## Si dangling bond bonded to two C atoms and one N atom near the interface between nitrided SiO2 and 4H-SiC(11-20), depth 0.7 Å in 4H-SiC, interface 2
HSE06 results
remark: one site in one model; this method failed its lab check
+1/0 CTL referenced to the 4H-SiC VBM: 1.41 eV
0/-1 CTL referenced to the 4H-SiC VBM: 2.77 eV